{"formula": "(Zn, Hf) co-doped layered hexagonal AlN with 12.5% Zn and 12.5% Hf on the cation sites, layers held flat", "case": "stress-free, one quasi-random Al36Zn6Hf6N48 cell", "xc": "r2SCAN meta-GGA", "remark": "not checked against measurements", "a lattice parameter [Å]": 3.366, "c lattice parameter [Å]": 4.303}